DFT results

| Formula | Symmetry | Case | Theory | Remark | Result |
|---|---|---|---|---|---|
| AgInSeTe | R3m | -1.2% biaxial strain in the (0001) plane | WC | - | D(E) averaged from about 0.2 eV below to about 0.2 eV above E_F 0.290 states/eV per atom; Fermi-surface average of v_F 3.219 10⁵ m/s |
| TaSi3C2Ge2 | P-4m2, No. 115 | - | r2SCAN meta-GGA | - | formation enthalpy 0.16 eV atom⁻¹ |
| VAu2 | Cmcm | - | DFT (PBEsol) | - | highest spin moment of any atom 1.859 μB |
| Y6FeBi2 | P-62m, No. 189 | - | AM05 | - | magnetization M 0.06 μB/atom |
| osmium tetraphosphide (OsP4) | C2221, No. 20 | - | MACE-MPA-0 (machine-learned potential) | without LO-TO splitting | highest-frequency Γ mode without LO–TO splitting 480 1/cm |
| HfTa4N4 | I4/m, No. 87 | in the HfZr4N4 lattice | DFT-LDA | - | D(E) averaged from about 0.2 eV below to about 0.2 eV above E_F 0.533 states/eV per atom |
| YBi3Mo4N12 | C2, No. 5 | - | HSE06 hybrid DFT | - | calculated band gap 1.76 eV |
| MgGa2HfO6 | R3, No. 146 | - | SevenNet-0 (machine-learned potential) | - | formation enthalpy -2.51 eV atom⁻¹ |
| LaFCl2 | P63/mmc | +0.8% biaxial strain in the (0001) plane | vdW-DF-C09 | doubtful: it relaxed to a cell whose proportions differ from the given one's by over 8% | average volume per atom 22.7 Å^3/atom |
| Zr2NbSi2 | P4/mbm, No. 127 | -3.6% strain along [110], no Poisson relaxation | r2SCAN meta-GGA | - | mean nearest-neighbour distance 2.551 angstrom; minimum distance from Zr to its nearest neighbors 2.650 angstrom; maximum first-shell bond length around zirconium 2.799 angstrom |
| Ga7P2AsSb4 | R3m, No. 160 | - | r2SCAN meta-GGA | - | lattice constant a 4.160 angstrom; length of lattice vector c 71.35 angstrom; mass density 5.180 g/cc; mean nearest-neighbour distance 2.486 angstrom |
| Ga2AlAs2Sb | P3m1, No. 156 | - | HSE06 hybrid DFT | - | calculated E_g^dir 0.237 eV |
| GdScCu4 | Pmma | - | HSE06 hybrid DFT | - | calculated band gap 0.00 eV |
| VZrS2Se2 | P-3m1, No. 164 | at 1 GPa | DFT-LDA | - | magnetization M 0.14 μB/atom |
| Ca3IrO6 | Fm-3m, No. 225 | - | DFT (PBEsol) | doubtful | average volume per atom 13.3 Å^3/atom |
| Fe4Pt4Ni | I4/mmm, No. 139 | at 8 GPa | DFT (PBEsol) | - | relative change in volume ΔV/V_0 -3.232 % |
| AsFCl2 | Cm, No. 8 | - | PET-MAD-S 1.6+D3(BJ) (machine-learned potential) | doubtful: it relaxed to a cell whose proportions differ from the given one's by over 8% | polycrystalline shear modulus in the Voigt-Reuss-Hill approximation 3.75 GPa; E_VRH 9.67 GPa; Hill-averaged Poisson ratio 0.290 |
| MgLa2Zn3Al4 | P-4m2, No. 115 | - | PET-OMAD-S (machine-learned potential) | - | bulk elastic modulus 65 GPa |
| MgTl2CdF6 | P4/mmm | at 6 GPa | HSE06 hybrid DFT | - | calculated E_g^dir 5.101 eV; hole effective mass (harmonic mean over directions) 1.579 m0 |
| BaMg2Si2O7 | C2/c, No. 15 | +4.5% equibiaxial strain in (001) | r2SCAN meta-GGA | - | strain energy 10.91 meV/atom; half-trace of the in-plane stress tensor (compression negative) 1.360 GPa |
| Zr4CoPt3Ge4 | Pm, No. 6 | - | PET-OMat-S (machine-learned potential) | without LO-TO splitting | highest-frequency Γ mode without LO–TO splitting 257 1/cm |
| ZrIr2Au | P4/mmm, No. 123 | -2% uniaxial deformation along [001] | r2SCAN meta-GGA | - | D(E) averaged from about 0.2 eV below to about 0.2 eV above E_F 0.706 states/eV per atom; Fermi-surface average of v_F 3.617 10⁵ m/s; strain energy 4.725 meV/atom; uniaxial stress (+ tensile, − compressive) -4.867 GPa |
| 1T-niobium disulfide | - | - | optPBE-vdW | - | D(E) averaged from about 0.2 eV below to about 0.2 eV above E_F 0.638 states/eV per atom; Fermi-surface average of v_F 4.168 10⁵ m/s; polycrystalline shear modulus in the Voigt-Reuss-Hill approximation 26.73 GPa; E_VRH 65.50 GPa; relative energy vs. the R3m polymorph 24.77 meV/atom; Hill-averaged Poisson ratio 0.225 |
| Hf3TaS2Te5Se | Pm | +3% biaxial strain in the (010) plane | HSE06+D3(BJ) | - | calculated band gap 0.00 eV |
| CdHg2SSe2 | Imm2, No. 44 | - | TASK | - | hole effective mass (harmonic mean over directions) 0.181 m0 |
| C4H8N10O8 | P-1, No. 2 | +1.5% equibiaxial strain in (001) | r2SCAN+D3(BJ) | - | maximum first-shell bond length around hydrogen 1.036 angstrom; relative change in the (001) interplanar spacing -1.610 % |
| Sc4CSb2 | I4/mmm | - | WC | - | formation enthalpy -0.95 eV atom⁻¹ |
| CsRbNiCl5 | Imm2, No. 44 | - | optPBE-vdW | - | highest spin moment of any atom 0.655 μB |
| Sr3Ga2Cu2O5Se2 | I4/mmm | -0.5% uniaxial strain along [100] | HSE06 hybrid DFT | - | calculated band gap 1.09 eV |
| HfSnS4 | C2/m, No. 12 | - | HSE06+D3 | - | average volume per atom 23.3 Å^3/atom |
| Sb2InSn | P4/mmm, No. 123 | (001)-plane biaxial strain: -3%, cell clamped out of plane | DFT-LDA | doubtful: the k-mesh, or the interpolation on it, may be too coarse | D(E) averaged from about 0.2 eV below to about 0.2 eV above E_F 0.492 states/eV per atom; Fermi-surface average of v_F 9.125 10⁵ m/s |
| La2TiN2S2 | I4/mmm | - | r2SCAN meta-GGA | - | average volume per atom 17.6 Å^3/atom |